Computed values

Formula  System  Theory  Remark  Result
HF/HCl etching of the Si–O bond of Si(OH)₂–O in the cyclic cluster Si(OH)₂O(SiH₂O)₂ modelling strained SiO₂, in aqueous solution  1 M pre-complexed etchant, +3 explicit H2O, associative route  PBE0-D3(BJ)/SMD//B3LYP-D4  this method missed its lab check; in ωB97M-V/SMD it lies below a neighboring minimum, so is no barrier from that side  Gibbs energy of the third transition state relative to the separated reactants (Si-O breaks and H transfer, 25 °C) 40.6 kJ/mol
the aqueous cleavage of the Si-C bond of Si(OH)3-CH2SiH3 (a cluster model of SiC or SiCO) by HF  6 further explicit waters, etchant at 1 mol/L, dissociative path  PBE0-D3(BJ)/SMD//B3LYP-D4  this method missed its lab check; no saddle was found, so a constrained structure stands in for it  Gibbs energy of the third transition state relative to the separated reactants (Si-F forms and 2 H transfers, 25 °C) 145.0 kJ/mol
the aqueous cleavage of the B-O bond of BF2-OSi(OH)3 (a cluster model of borosilicate glass) by water (helped by NH3)  3 further explicit waters, etchant at 1 mol/L, associative path  ωB97M-V/SMD//B3LYP-D4  this method missed its lab check; no saddle was found, so a constrained structure stands in for it  Gibbs energy of the third transition state relative to the separated reactants (B-O breaks, 25 °C) 6.4 kJ/mol
oxidation of the Ga–P bond in the GaP cluster model GaCl₂(H₂O)-PH₂ by H₂O₂ in aqueous solution  stepwise oxidative pathway, 1 M etchant, 3 added explicit waters  ωB97M-V/SMD//B3LYP-D4  this method missed its lab check; probably too high, as this functional overestimates saddles with a long O-O bond; includes the metal's uptake of water; the metal may hold too few waters  Gibbs energy of the third transition state relative to the separated reactants (P-O forms, Ga-P breaks, O-O breaks and H transfer, 25 °C) 101.2 kJ/mol
the aqueous cleavage of the Nb-N bond of NbO(OH)2-NHNbO(OH)2 (a cluster model of the oxidised surface of a nitride of Nb) by HF2⁻  3 further explicit waters, etchant at 1 mol/L, a path on which the metal first binds the new group  ωB97M-V/SMD//B3LYP-D4  this method missed its lab check; the vibrations don't confirm a saddle; includes the metal's uptake of water; the metal may hold too few waters; forms with a further bridge, which can be much lower, were left out  Gibbs energy of the third transition state relative to the separated reactants (Nb-N breaks, 25 °C) -100.3 kJ/mol
aqueous-phase Si–H scission by OH⁻ in the Si(SiH₃)₂(OH)-H cluster model of Si  associative pathway, 3 additional explicit waters, etchant concentration 1 mol/L  LC-ωPBE-D3(BJ)/SMD//B3LYP-D4  this method missed its lab check; in ωB97M-V/SMD it lies below a neighboring minimum, so is no barrier from that side  Gibbs energy of the third transition state relative to the separated reactants (H transfer, 25 °C) 33.2 kJ/mol
H₃PO₄-assisted Si(NH₂)₃-NHSiH₃ + H2O reaction (aqueous Si–N cleavage, silicon nitride cluster model)  associative pathway, 3 additional explicit waters, etchant concentration 1 mol/L  ωB97M-V/SMD//B3LYP-D4  this method missed its lab check; in ωB97M-V/SMD it lies below a neighboring minimum, so is no barrier from that side  Gibbs energy of the third transition state relative to the separated reactants (H transfer, 25 °C) -41.9 kJ/mol
H₃PO₄-assisted attack of water on Si(OH)₃-OSn(OH)₃ (a cluster representing tin silicate) that breaks the Si–O bond in aqueous solution  associative pathway, 3 additional explicit waters, etchant concentration 1 mol/L  r²SCAN-D4/SMD//B3LYP-D4  this method missed its lab check; in ωB97M-V/SMD it lies below a neighboring minimum, so is no barrier from that side; includes the metal's uptake of water; the metal may hold too few waters; forms with a further bridge, which can be much lower, were left out  Gibbs energy of the third transition state relative to the separated reactants (H transfer, 25 °C) -16.4 kJ/mol
the aqueous cleavage of the Si-Si bond of SiH(OSiH3)(SiH3)-SiH3 (a cluster model of silicon's native oxide) by water (helped by H3PO4)  3 further explicit waters, etchant at 1 mol/L, associative path  ωB97M-V/C-PCM//B3LYP-D4  this method missed its lab check; in ωB97M-V/SMD it lies below a neighboring minimum, so is no barrier from that side  Gibbs energy of the third transition state relative to the separated reactants (2 H transfers, 25 °C) 90.7 kJ/mol
aqueous cleavage of the Ge-Ge bond of Ge(OGeH3)3-GeH3 (a cluster model of germanium under its native oxide) by F⁻  associative pathway, 3 additional explicit waters, etchant concentration 1 mol/L  r²SCAN-D4/SMD//B3LYP-D4  this method missed its lab check; the vibrations don't confirm a saddle  Gibbs energy of the third transition state relative to the separated reactants (Ge-O forms, 25 °C) 129.5 kJ/mol
HO₂⁻-mediated scission of Ta-N in TaO(OH)₂-NHTaO(OH)₂ (oxidised-surface cluster model of Ta nitride) in water, without breaking the O-O bond of HO₂⁻  plus 3 explicit H2O, etchant conc. 1 M, route beginning with attachment of the incoming group to the metal  ωB97M-V/C-PCM//B3LYP-D4  this method missed its lab check; in ωB97M-V/SMD it lies below a neighboring minimum, so is no barrier from that side; includes the metal's uptake of water; the metal may hold too few waters; forms with a further bridge, which can be much lower, were left out  Gibbs energy of the third transition state relative to the separated reactants (H transfer, 25 °C) -252.0 kJ/mol
the aqueous cleavage of the Si-H bond of Si(OSiH3)(SiH3)2-H (a cluster model of silicon's native oxide) by OH⁻ with N(CH3)4⁺  3 further explicit waters, etchant at 1 mol/L, its parts already together, associative path  PBE0-D3(BJ)/SMD//B3LYP-D4  this method missed its lab check; in ωB97M-V/SMD it lies below a neighboring minimum, so is no barrier from that side  Gibbs energy of the third transition state relative to the separated reactants (H transfer, 25 °C) 13.9 kJ/mol
Si-O bond-breaking step in wet etching of SiO₂ (modeled by the Si(OH)₂F-OSiH₃ cluster) by liquid water  1 further explicit water, in pure water, associative path  ωB97M-V/SMD//B3LYP-D4  this method missed its lab check; in ωB97M-V/SMD it lies below a neighboring minimum, so is no barrier from that side  Gibbs energy of the third transition state relative to the separated reactants (Si-O breaks, 25 °C) 50.4 kJ/mol
H₃PO₄-induced splitting of Si(OSiH₃)(OH)₂-OSiH₃ (SiO₂ model cluster) at its Si–O bond with H₃O⁺ as co-reactant under aqueous conditions  1 M pre-complexed etchant, +3 explicit H2O, associative route  ωB97M-V/C-PCM//B3LYP-D4  this method missed its lab check; in ωB97M-V/SMD it lies below a neighboring minimum, so is no barrier from that side  Gibbs energy of the third transition state relative to the separated reactants (Si-O breaks, 25 °C) 74.9 kJ/mol
Si–N bond-breaking reaction between H₂PO₄⁻ and a cluster mimicking silicon nitride (Si(NH₂)₂F-NHSiH₃) under aqueous conditions  associative pathway, 3 additional explicit waters, etchant concentration 1 mol/L  ωB97M-V/SMD//B3LYP-D4  this method missed its lab check; no saddle was found, so a constrained structure stands in for it  Gibbs energy of the third transition state relative to the separated reactants (Si-N breaks, 25 °C) 18.5 kJ/mol
oxidation of the Ga–P bond in the GaP cluster model Ga(OH)₂(H₂O)-PH₂ by H₂O₂ in aqueous solution  1 mol L⁻¹ etchant, stepwise oxidation mechanism, no extra explicit waters  ωB97M-V/SMD//B3LYP-D4  this method missed its lab check; probably too high, as this functional overestimates saddles with a long O-O bond; includes the metal's uptake of water; the metal may hold too few waters  Gibbs energy of the third transition state relative to the separated reactants (P-O forms, Ga-P breaks, O-O breaks and H transfer, 25 °C) 99.0 kJ/mol